First-principles data

- rutile O₂Ti (P4₂/mnm, No. 136), point defect Tc_{Ti}, charge -2, spin 3/2, about Cs symmetry, nucleus: Ti with 6 O at 2.00 to 2.03 Å, 3.58 Å from the atom with the most spin: PBEsol on HSE06 geometries (remark: hardly checked against measurements for such a metal; this charge is never the stable one; much of the isotropic part may be the PAW potential's error; the orbital term is left out, and may be large) ⁴⁷Ti Fermi contact term a_iso 3.90 MHz
- cubic MgO (Fm3̄m, No. 225), point defect Ti_{Mg}, charge 0, spin 1, about C2h symmetry, nucleus: Ti with 6 O at 2.14 to 2.19 Å, part of the defect and with the most spin: PBEsol on HSE06 geometries (remark: transition-metal guests' couplings missed their lab check; much of the isotropic part may be the PAW potential's error; the orbital term is left out, and may be large) ⁴⁷Ti Fermi contact term a_iso 30.2 MHz
- orthorhombic HfO₂ (Pca2₁, No. 29), Si_{Hf}–Ti_{Hf} center, charge +1, spin 1/2, about C1 symmetry, nucleus: Ti with 6 O at 1.84 to 2.24 Å, part of the defect, 5.13 Å from the atom with the most spin: PBEsol on HSE06 geometries (remark: transition-metal guests' couplings missed their lab check; a lower, rearranged state exists; the electron may be partly the host's own) ⁴⁷Ti Fermi contact term a_iso 0.04 MHz, ⁴⁷Ti anisotropic hyperfine coupling b (A∥ = a + 2b) -0.04 MHz